Q: What does DFT-r2SCAN give for interstitial In in amorphous InGaZnO₄ (q = +3, mean over supercells) (remark: a learned potential made the glass)?
A: The Bader charge of In (at the start of migration) is 1.93 e, the net spin moment (at the start of migration) is 0 μB, the distance from In to its nearest atom (at the start of migration) is 2.05 Å and the strain energy of the glass (at the start of migration) is 4.84 eV.

Task: estimate the DFT-HSE06 result for a Zn-on-Ga antisite defect adjacent to a H interstitial in InGaZnO₄ [P2/m] (Ga and Zn ordered in rows, charge +1, spin 1/2, about C1 symmetry, nucleus: O with 1 Zn at 1.97 Å and 3 In at 2.17 to 2.19 Å, 2.88 Å from the atom with the most spin).
Answer: principal ¹⁷O hyperfine value (smallest in size) 3.52 MHz, principal ¹⁷O hyperfine value (middle in size) 3.64 MHz, principal ¹⁷O hyperfine value (largest in size) -23.1 MHz and core-polarization part of the isotropic ¹⁷O hyperfine coupling 7.59 MHz

Q: What does r2SCAN+rVV10 give for single Bi atom on freestanding pristine monolayer 1T-TiS₂ (as adsorbed) (remark: this method missed its lab check)?
A: The distance from the sheet's mid-plane is 3.07 Å.

Task: estimate the r2SCAN on r2SCAN+rVV10 geometries result for the reaction Si-H + HF → Si-F + H2 of one molecule with one Si-H bond in amorphous hydrogenated silicon-rich nitride (SiN:H) with 13 atomic percent hydrogen (simulation cell Si₅₂N₅₆H₁₆) (for a single site chosen for its low-energy transition state, bond length 1.47 Å, the Si under attack bound to 1 H and 3 N and the departing H to 1 Si) (remark: the same calculation in r2SCAN+rVV10 missed its lab check on reaction energies; the glass is a bond-switching model).
Answer: reaction energy (from the free gas and the empty glass, with the by-product removed to the gas, negative if favourable) -1.39 eV

Q: What does optB88-vdW//r2SCAN+rVV10 give for the reaction Hf(NMe2)4 → C8H23HfN4* + H* (by C-H scission; Hf(NMe2)4 = tetrakis(dimethylamido)hafnium) at a full inhibitor layer of trimethoxy(propyl)silane (bound by Si(nPr)(OMe)3 → SiC6H15O3* + ½ H2; 1.9 per nm²), less one molecule per cell, on bare Ru(0001) (1.57 nm² cell) (remark: not checked against measurements; an unconfirmed saddle)?
A: The transition-state energy (relative to the separated reactants) is -1.29 eV, the activation barrier (from the adsorbed state) is 0.33 eV and the shift of the transition-state energy by the inhibitor (inhibited less uninhibited surface, each at its best site) is 1.43 eV.

Q: What does rev-vdW-DF2 give for the surface reaction HCO_ads → CH_ads + O_ads on tetragonal MoSi₂(110) terminated by both Mo and Si atoms (remark: this method missed its lab check)?
A: The activation barrier from the adsorbed reactant is 0.46 eV.

Task: estimate the DFT-PBEsol result for a Li interstitial in β-Ga₂O₃ (ground-state configuration along the migration path) (remark: not checked against measurements).
Answer: lowest principal value of the elastic dipole (positive if it expands the crystal) (charge +1, Fermi level at the valence band top) 1.3 eV, middle principal value of the elastic dipole (positive if it expands the crystal) (charge +1, Fermi level at the valence band top) 4.7 eV and highest principal value of the elastic dipole (positive if it expands the crystal) (charge +1, Fermi level at the valence band top) 10.5 eV

Q: What does ωB97M-V//ωB97X-D3(BJ) give for the gas-phase fragmentation [SiO(OH)]⁺ → [SiO]⁺ + OH (remark: not checked against measurements)?
A: The dissociation energy at 0 K is 4.88 eV.

Task: estimate the r2SCAN+rVV10 result for tetragonal (P42/nmc) HfO2 with Y on 12.5% of the cation sites and F on 6.25% of the anion sites (stress-free, one quasi-random Hf28Y4O60F4 cell) (remark: the tetragonal cell is distorted, and is tetragonal only on average).
Answer: effective coordination number of F 2.3 and mean bond length of F 2.152 Å

Q: What does DFT-r2SCAN give for a Ga atom (bonded to 5 O; 3.56 Å from the defect) at an O vacancy holding two H (charge +2; as one H on metal and a hydroxyl; the missing O was bonded to 3 Ga; nearest metals Ga at 2.0 Å, Ga at 2.2 Å, Ga at 2.6 Å, Ga at 3.2 Å and Ga at 3.4 Å) in amorphous In-Ga oxide (In:Ga = 1:5) (remark: such values missed their lab check; a learned potential made the glass)?
A: The quadrupole coupling C_Q of ⁷¹Ga is 23.2 MHz and the field-gradient asymmetry η is 0.62.

Q: What does ωB97X-D3(BJ) give for MoOCl₃ + HI → MoOCl₂I + HCl (gas-phase protonolysis)?
A: The Mo-I distance (new bond in the first product) is 2.56 Å, the Mo-I Mayer bond order (new bond in the first product) is 1.21, the Hirshfeld charge on the Mo in the first product is 0.69 e, the H-Cl distance (new bond in the second product) is 1.28 Å and the H-Cl Mayer bond order (new bond in the second product) is 0.99.

Q: What does r2SCAN+rVV10 give for the reaction Si2H6(g) + H* → Si2H5* + H2(g) (exchange with a surface group; the molecule's Si atom gives one of its own H atoms to the leaving group, and takes the surface's) at a surface Si atom at a step's edge on H-terminated Si(001)-(2×1) with nonrebonded SB steps (periodic surface cell, 4.73 nm²)?
A: The Si-Si distance at the transition state (a bond that the reaction forms) is 3.61 Å, the Si-H distance at the transition state (a bond that the reaction forms) is 2.75 Å, the H-H distance at the transition state (a bond that the reaction forms) is 1.10 Å, the Si-H distance at the transition state (a bond that the reaction breaks, shortest of 3) is 1.50 Å, the Si-H distance at the transition state (a bond that the reaction breaks, longest of 3) is 1.64 Å and the lower bound on the transition state's imaginary frequency is 881 cm-1.

Task: estimate the HSE06 (relaxed in HSE06) result for oxygen interstitial (O_i) in a-In-Ga-Zn-O with In:Ga:Zn = 10:1:1 (site whose relaxed q = 0 state is a peroxy group, bonds in Å: first O to Zn 2.00 and In 2.14, second O to In 2.17 and 2.41) (remark: a learned potential made the glass; not checked against measurements, and a related check on crystals missed; the RPA puts such levels lower in energy; one site in one model).
Answer: transition level below conduction band (0/-2) 0.63 eV

Task: estimate the DFT-HSE06 result for wurtzite AlN alloyed with Be and Sn at 4.17% and 4.17% of the cation sites, respectively (single-domain, fully relaxed Al₄₄Be₂Sn₂N₄₈ supercell, one special quasi-random structure) (remark: not checked against measurements).
Answer: piezoelectric constant e33 1.52 C/m², piezoelectric constant e31 -0.59 C/m², piezoelectric constant e15 -0.31 C/m² and piezoelectric constant e31,f of a clamped film -1.03 C/m²

Task: estimate the DD-RSH-CAM result for a substitutional La impurity at the Hf site in polar orthorhombic HfO₂ [Pca2₁].
Answer: distance from the La atom to its nearest neighbour, O (charge +1) 2.21 Å, displacement of the La atom from the lattice site (charge +1) 0.24 Å, distance from the La atom to its nearest neighbour, O (charge 0) 2.29 Å, displacement of the La atom from the lattice site (charge 0) 0.15 Å, distance from the La atom to its nearest neighbour, O (charge -1) 2.21 Å and displacement of the La atom from the lattice site (charge -1) 0.13 Å

Task: estimate the ωB97M-V/SMD//B3LYP-D4 result for the breaking of the Si-O bond in a cluster model of SiO₂, SiF₃-OSi(OSiH₃)₃, on reaction with H₃PO₄ in the aqueous phase (3 additional explicit water molecules, 1 M etchant, associative mechanism) (remark: this method missed its lab check).
Answer: electronic energy of the product complex relative to the separated reactants -52.2 kJ/mol

Task: estimate the ωB97M-V//r2SCAN+rVV10 result for the reaction Ca* + 2 F* + SiBr4(g) → Ca vacancy + CaFBr(g) + SiFBr3(g) at a top Ca atom (originally bonded to 7 F) on CaF₂(111) slab (1.52 nm^2 surface supercell) (remark: r2SCAN+rVV10 missed its lab check on which materials etch).
Answer: overall reaction energy per atom removed 5.70 eV

Task: estimate the r2SCAN+rVV10 on r2SCAN geometries result for the recoil ejection of H from the surface of β-Si3N4(0001) with 6.0 Si-H and 6.0 NH per nm² (H recoil perpendicular to and away from the surface, outermost site, 1 H–Si surface bond, cell area 1.50 nm², 0 K) (remark: not checked against measurements).
Answer: frozen-atom removal energy (to take neutral H far away with every atom frozen) 4.10 eV

Q: What does DLPNO-CCSD(T)/CBS//B3LYP-D4 plus ωB97M-V/SMD solvation give for the aqueous reaction HBr + Ta(O)(OH)2(OTa(O)(OH)2) → Ta(O)Br(OH)2 + Ta(O)(OH)3 (undissociated molecules at 1 mol/L in pure water, no explicit solvent) (remark: checked against only a few measurements)?
A: The Gibbs energy of reaction at 25 °C is -5.7 kJ/mol.

Task: estimate the PBE0-D3(BJ)//ωB97X-D3(BJ) result for the gas-phase ion-pair formation e⁻ + Hdmamp → CH2NMe2⁺ + (CH3)2COH⁻ + e⁻ (parent molecule: 1-dimethylamino-2-methyl-2-propanol) (remark: not checked against measurements).
Answer: thermochemical threshold energy at 0 K 8.84 eV

Q: What does DFT-r2SCAN give for Cl on O's site in amorphous In-Ga oxide (In:Ga = 1:2) (charge -1, as a chloride ion, with two electrons trapped near it, with Cl bonded to Ga at 2.19 Å, In at 2.93 Å, In at 2.96 Å) (remark: a learned potential made the glass)?
A: The highest harmonic wavenumber of the defect's atoms, with the host held is 325 cm-1 and the Bader charge of that Cl is -0.62 e.

Q: What does DD-r2SCAN give for Pt on Ge's site in diamond-cubic Ge [Fd-3m] (net spin 1 μB at charge +1 and 0 μB at charge 0) (remark: the spin is unsure)?
A: The transition level above valence band (+1/0) is 0.07 eV and the transition level below conduction band (+1/0) is 0.63 eV.
Experiment gives Ge (Fd-3m) a defect level below the conduction band of 0.21 eV (for Pt, electron trap, donor assignment questioned, DLTS).

Q: What does HSE06 on r2SCAN geometries (VASP) give for cadmium replacing gallium at the intrinsic stacking fault on the (111) plane in GaP [F4̄3m] (defect charge of -1) (remark: not checked against measurements; uncertain by about 0.005 eV from the potential step across the fault)?
A: The segregation energy (on the site nearest the fault plane, negative if bound, from the side of the polar fault on which the guest's energy is lower) is -0.044 eV.

Task: estimate the r2SCAN+rVV10 on r2SCAN geometries result for an interstitial Cd impurity in hydrogenated silicon carbonitride dielectric (amorphous SiCN:H, [H] = 39 at.%) (in charge state +2, EF = (E_VBM + E_CBM)/2, averaged over the most favourable site per cell) (remark: not checked against measurements; the glass is a bond-switching model; the glass settled further in some cells).
Answer: solution energy (against bulk Cd) 3.39 eV and solution energy (against a free Cd atom) 2.05 eV

Q: What does r2SCAN+rVV10 give for surface-hydroxylated (111)-oriented MgO with 13.1 OH/nm² in bridging positions, modified by adsorption of 4.4 HF/nm² (0.92 nm^2 surface supercell) (remark: a rebuilt layer, which a real surface needn't reach)?
A: The highest occupied level of the slab's upper half (relative to vacuum) is -6.32 eV and the lowest unoccupied level of the slab's upper half (relative to vacuum) is -1.46 eV.

Task: estimate the rev-vdW-DF2 result for the CH₃C(CH)(CH₃)NH₂ adsorbate on Rh(111).
Answer: shortest bond from adsorbate C to surface Rh 2.04 Å, shortest bond from adsorbate N to surface Rh 2.12 Å, C-C bond length within the adsorbate 1.53 Å and C-N bond length within the adsorbate 1.51 Å

Task: estimate the LC-ωPBE-D3(BJ)/SMD//B3LYP-D4 with no outer waters result for the aqueous conversion of [SiO(OH)3]⁻ (tetrahedral, singlet) to [Si(OH)5]⁻ (trigonal bipyramidal, singlet) (balanced with H2O(l)) (remark: not checked against measurements).
Answer: standard Gibbs energy change at 25 °C 17.8 kJ/mol

Q: What does r2SCAN+rVV10 give for a short-circuited Mo(001)/Hf₀.₅Zr₀.₅O₂(001)/Mo(001) capacitor with the film in the ferroelectric Pca2_1 phase (sharp-interface monodomain model, 8 cation planes, ordered alloy supercell, Mo (bcc, Im-3m) strained to the film's in-plane cell, cubic fluorite reference for P) (remark: not checked against measurements; the electrode is strained by up to 5.6%)?
A: The out-of-plane electric field in the film (negative if it opposes the polarization) is 1.5 MV/cm.

Q: What does r2SCAN+rVV10 give for zinc blende GaN co-doped with 4.17% Mg and 4.17% Ti on the cation sites (fully relaxed Ga₄₄Mg₂Ti₂N₄₈ supercell, one special quasi-random structure)?
A: The effective coordination number of N is 4.0 and the mean bond length of N is 1.947 Å.

Task: estimate the TASK on r2SCAN geometries result for heavily As-doped Si₃Ge (P-4m2) with 1.56% substitution on the Ge sublattice (1.9×10²⁰ cm⁻³) (chemically ordered alloy, periodic neutral impurities, r2SCAN lattice of the undoped host, spin-orbit coupling neglected) (remark: the same calculation in HSE06 missed its lab check).
Answer: calculated change in the band gap on doping (between the host-like band edges) -0.042 eV

Task: estimate the PBE0-D3(BJ) on r2SCAN+rVV10 geometries result for the reaction Si-O + HCl → Si-Cl + H-O of one molecule with one Si-O bond in porous methylated silica glass (SiCOH) containing two CH3 groups per three Si (modeled by Si₂₇C₁₈O₄₅H₅₄) (a single 1.64 Å bond, picked for its low TS energy, between the attacked Si (bound to 3 O, 1 C) and the leaving O (bound to 2 Si, bond angle 133°)) (remark: barely checked against measurements; the glass is a bond-switching model; probably about 0.2 eV too low, to judge by coupled cluster on molecules; a higher saddle may lie on the way).
Answer: transition-state energy (relative to the free gas and the empty glass) 0.85 eV and activation barrier (from the molecule's lowest state beside the bond) 1.27 eV

Q: What does DFT-PBEsol give for the band of the antisymmetric C-H stretch of CH3 bonded to N (the lower in wavenumber of 2 such; one mode per cell) at the reacting site after the step O-H* + SiMe3(NMe2) → O-SiMe2(NMe2)* + CH4 on amorphous SiO₂ with 4.1 OH/nm² (supercell cross-section 1.5 nm²) (remark: such values missed their lab check in r2SCAN+rVV10; one small patch, and a learned potential made the glass; the product may have lower forms)?
A: The harmonic wavenumber is 2996 cm-1.